With r²SCAN, we obtain for LaYPdAg (F-43m) a palladium 4d occupation number per atom of 9.3, a mean energy of the filled palladium 4d states measured from the Fermi level of -3.16 eV, a silver 4d occupation number per atom of 9.7 and a mean energy of the filled silver 4d states measured from the Fermi level of -5.36 eV.

Calculations on rhombohedral BaMg2Pd2Ga2 (R-3m) with r²SCAN yield a L* value of 81, a CIELAB a* (+ red, − green) of -2, a b* of 23 and a C* value in CIELAB color space of 23.